First-principles data

CoNiF6 (space group No. 148) was studied in r²SCAN+U, where its largest local moment equals 3.40 μ_B and its spontaneous magnetization equals 0.88 T.
IrFe3 (space group No. 221) was studied in r²SCAN, where its largest local moment equals 3.19 μ_B, its spontaneous magnetization equals 2.23 T, its absolute spin polarisation at the Fermi level equals 65 % and its energetic preference for ferromagnetism over the lowest-lying alternative ordering equals 7 meV per magnetic atom.
Within r²SCAN, beta-Ni2As2O7 (space group C2/m) is found to have a largest local moment of 1.68 μ_B, a spontaneous magnetization of 0.00 T and an energetic preference for ferromagnetism over the lowest-lying alternative ordering of -23 meV per magnetic atom.
Mn4Ir4H (space group P4/mmm) was studied in r²SCAN, where its largest local moment equals 3.45 μ_B, its spontaneous magnetization equals 0.00 T, its absolute spin polarisation at the Fermi level equals 0.0 % and its energetic preference for ferromagnetism over the lowest-lying alternative ordering equals -174.1 meV per magnetic atom.
Within r²SCAN, TiFe6Al6 (space group Immm) is found to have a largest local moment of 2.16 μ_B, a spontaneous magnetization of 0.79 T and an absolute spin polarisation at the Fermi level of 17 %.
Within r²SCAN, OsCuO3 (space group No. 148) is found to have a largest local moment of 1.06 μ_B, a spontaneous magnetization of 0.00 T and an energetic preference for ferromagnetism over the lowest-lying alternative ordering of -65.6 meV per magnetic atom.
Within r²SCAN, Li2CoSnS4 (space group Pc) is found to have a largest local moment of 2.36 μ_B, a spontaneous magnetization of 0.00 T and an energetic preference for ferromagnetism over the lowest-lying alternative ordering of -1 meV per magnetic atom.
Within r²SCAN, HfFe8Al4 (space group I4/mmm) is found to have a largest local moment of 2.80 μ_B, a spontaneous magnetization of 1.25 T, an absolute spin polarisation at the Fermi level of 32 % and an energetic preference for ferromagnetism over the lowest-lying alternative ordering of 93 meV per magnetic atom.
Mn2S3O12 (space group No. 1) was studied in r²SCAN+U (remark: the magnetic order is undecided), where its largest local moment equals 3.42 μ_B, its spontaneous magnetization equals 0.43 T and its energetic preference for ferromagnetism over the lowest-lying alternative ordering equals 0.0 meV per magnetic atom.
Within r²SCAN, OsCrBa2O6 (space group No. 160) is found to have a largest local moment of 2.21 μ_B and a spontaneous magnetization of 0.00 T.
Within PBE, cubic double perovskite ReCaBa2O6 is found to have a largest local moment of 0.25 μ_B, a spontaneous magnetization of 0.00 T, an absolute spin polarisation at the Fermi level of 0.0 % and an energetic preference for ferromagnetism over the lowest-lying alternative ordering of -1 meV per magnetic atom.
Within r²SCAN, Ga8CeK (space group No. 65) is found to have a largest local moment of 1.07 μ_B, a spontaneous magnetization of 0.00 T, an absolute spin polarisation at the Fermi level of 0.0 % and an energetic preference for ferromagnetism over the lowest-lying alternative ordering of -23 meV per magnetic atom.
Within HSE06, MnOF (space group No. 92) is found to have a largest local moment of 3.33 μ_B, a spontaneous magnetization of 0.00 T and an energetic preference for ferromagnetism over the lowest-lying alternative ordering of -5 meV per magnetic atom.
Within r²SCAN, Ga2NiTi3 (space group No. 187) is found to have a largest local moment of 0.90 μ_B, a spontaneous magnetization of 0.42 T, an absolute spin polarisation at the Fermi level of 32 % and an energetic preference for ferromagnetism over the lowest-lying alternative ordering of 40 meV per magnetic atom.
Within r²SCAN+U, KNa2MnF6 (space group P-1) is found to have a largest local moment of 3.29 μ_B and a spontaneous magnetization of 0.00 T.
FeRbIO6 (space group No. 149) was studied in r²SCAN (remark: the magnetic order is undecided), where its largest local moment equals 1.67 μ_B, its spontaneous magnetization equals 0.17 T and its energetic preference for ferromagnetism over the lowest-lying alternative ordering equals 0.0 meV per magnetic atom.